Computed values

Within DFT-PBEsol, Ba$_4$FeCuO$_4$F$_4$ (Cmmm) is found to have an energy of formation of -2.72 eV per atom.